When the Y4Mg4ON2Se5BrF(20-3) surface (space group No. 2) is calculated with DFT (r2SCAN), the adsorption energy of whole H2 in r2SCAN is -0.13 eV. We ran DFT (r2SCAN) on LiSiB (space group F-43m) and found that its bulk modulus is 121 GPa. We ran G0W0 with the Bethe-Salpeter equation (from r2SCAN) on Sn2(AsO4)(PO4)(OH)2·2H2O (space group No. 1) and found that its calculated optical gap by G0W0 and the Bethe-Salpeter equation is 5.77 eV, its energy of the lowest direct exciton by G0W0 and the Bethe-Salpeter equation is 5.78 eV and its calculated binding energy of the exciton that the optical gap counts is 0.78 eV. We ran DFT (r2SCAN) on SrRu2Sn2 (space group No. 139) and found that its magnetic moment is 0.00 μB/atom. When the Re3Pt4(10-10) surface (space group No. 176) is calculated with DFT (r2SCAN), the work function is 4.85 eV. When Zr36ReAl17C18 (space group No. 38) is calculated with DFT (r2SCAN), the density is 5.51 g/cm³, the cohesive energy is 6.42 eV/atom and the states at Fermi level is 0.326 per eV per atom. We ran DFT (r2SCAN) on the W2NiRh2Ir3(011) surface (space group No. 38) (non-spin-polarized) and found that its surface energy is 2.81 J/m2. We ran DFT (r2SCAN) on Sr2TiSiO6 (space group No. 225) and found that its formation energy is -3.28 eV/atom. We ran DFT (r2SCAN) on La3Fe4Si2B2I (space group No. 119) and found that its volume is 19.1 Å³/atom. We ran DFT (r2SCAN) on Sn(PO4)F·H2O (space group No. 14) and found that its formation energy is -1.89 eV/atom. When Cu2HgSnTe4 (space group Pc) (no spin) is calculated with r2SCAN+rVV10, the calculated band gap is 0.00 eV. When K2Sn(AsO4)2 (space group No. 147) is calculated with DFT (r2SCAN), the density is 3.69 g/cm³, the energy above competing phases is -4 meV/atom and the cohesive energy is 4.31 eV/atom. We ran DFT (r2SCAN) on the NaBiTi2O6(114) surface (space group No. 107) and found that its surface energy is 0.91 J/m2. When MgZrN2 (space group No. 166) is calculated with r2SCANh, the calculated band gap is 2.08 eV. We ran DFT (r2SCAN) on MgB2O4 (space group R-3) and found that its formation energy is -2.66 eV/atom. We ran DFT (r2SCAN) on NaGdCd10O8S4 (space group No. 1) (remark: the magnetic order is undecided) and found that its largest atomic moment is 6.81 μB.